crystal, system, functional, remark, result
amorphous In-Ga-Zn oxide (In:Ga:Zn = 1:4:1), "Ga atom (bonded to 4 O; 2.70 Å from the defect) at an O vacancy (charge +2; the missing O was bonded to 1 In and 2 Ga; nearest metals In at 2.2 Å, Ga at 2.7 Å, Ga at 2.8 Å, In at 3.3 Å and Ga at 3.5 Å)", LAK on r2SCAN geometries, such values missed their lab check; a learned potential made the glass, ⁷¹Ga quadrupole coupling constant (C_Q) -22.6 MHz
InGaZnO4 in the amorphous state, "Ga atom (bonded to 4 O; 3.25 Å from the defect) at interstitial H (charge +1; as a hydroxyl; nearest metals Zn at 2.4 Å, Zn at 2.5 Å, Zn at 2.6 Å, In at 2.7 Å and Zn at 2.9 Å)", LAK on r2SCAN geometries, such values missed their lab check; a learned potential made the glass; includes a lasting rearrangement of the glass, ⁷¹Ga quadrupole coupling constant (C_Q) 16.3 MHz
"In-Ga-Zn oxide (amorphous, 2:2:1 metal atomic ratio)", "Ga atom (bonded to 4 O at 1.81 to 1.88 Å), defect-free, melt-quenched sample 5", LAK on r2SCAN geometries, such values missed their lab check; a learned potential made the glass, ⁷¹Ga quadrupole coupling constant (C_Q) -16.4 MHz
"In-Ga-Zn oxide (amorphous, 1:1:4 metal atomic ratio)", "Ga atom (bonded to 4 O; 3.51 Å from the defect) at an O vacancy (charge 0; the missing O was bonded to 4 Zn; nearest metals Zn at 1.7 Å, Zn at 1.8 Å, Zn at 2.0 Å, Zn at 2.1 Å and Zn at 2.8 Å)", HSE06 on r2SCAN geometries, such values missed their lab check; a learned potential made the glass, ⁷¹Ga quadrupole coupling constant (C_Q) 17.8 MHz
amorphous In-Ga-Zn oxide (In:Ga:Zn = 2:1:1), "Ga atom (neighbours O at 1.82, 1.83 and 1.90 Å; H at 1.59 Å; nearest metal Ga at 3.07 Å; 1.59 Å from the defect) at an O vacancy holding one H (charge -1; as H on metal; the missing O was bonded to 2 In and 1 Ga; nearest metals In at 1.9 Å, Ga at 2.1 Å, In at 2.3 Å, Zn at 2.7 Å and Zn at 3.2 Å)", HSE06 on r2SCAN geometries, "such values missed their lab check; a learned potential made the glass; it may ionize in a larger cell; metals trap two of the electrons, and in HSE06 such forms are almost never as stable as charge +1; the sign means little, as η is near 1", ⁷¹Ga quadrupole coupling constant (C_Q) 15.4 MHz; asymmetry parameter η of the electric field gradient tensor 0.91
amorphous ternary oxide containing indium and gallium in a mole ratio of 1 to 5, "Ga atom (with a share of the trapped electrons; neighbours O at 1.87, 1.95 and 2.02 Å; nearest metal Ga at 2.56 Å; 1.48 Å from the defect) at an O vacancy (charge 0; the missing O was bonded to 3 Ga; nearest metals Ga at 1.5 Å, Ga at 1.6 Å, Ga at 2.3 Å, In at 3.1 Å and Ga at 3.4 Å)", HSE06 on r2SCAN geometries, "such values missed their lab check; a learned potential made the glass; the sign means little, as η is near 1", ⁷¹Ga quadrupole coupling constant (C_Q) 22.7 MHz; asymmetry parameter η of the electric field gradient tensor 0.89
amorphous Ga-Zn oxide (Ga:Zn = 5:1), "Ga atom (bonded to 4 O; 3.95 Å from the defect) at interstitial H (charge -1; as a hydroxyl; nearest metals Ga at 2.3 Å, Zn at 2.4 Å, Ga at 2.5 Å, Ga at 2.6 Å and Ga at 2.7 Å)", LAK on r2SCAN geometries, "such values missed their lab check; a learned potential made the glass; metals trap two of the electrons, and in HSE06 such forms are almost never as stable as charge +1; includes a lasting rearrangement of the glass", ⁷¹Ga quadrupole coupling constant (C_Q) -19.7 MHz
amorphous ternary oxide containing gallium and zinc in a mole ratio of 1 to 5, "Ga atom (with a share of the trapped electrons; neighbours O at 1.84, 1.89 and 1.95 Å; nearest metal Zn at 2.34 Å; 2.46 Å from the defect) at an O vacancy holding one H (charge -1; as H on metal; the missing O was bonded to 2 Ga and 1 Zn; nearest metals Ga at 1.7 Å, Zn at 1.8 Å, Ga at 2.5 Å, Zn at 3.1 Å and Zn at 3.3 Å)", LAK on r2SCAN geometries, "such values missed their lab check; a learned potential made the glass; metals trap two of the electrons, and in HSE06 such forms are almost never as stable as charge +1", ⁷¹Ga quadrupole coupling constant (C_Q) 29.6 MHz; asymmetry parameter η of the electric field gradient tensor 0.71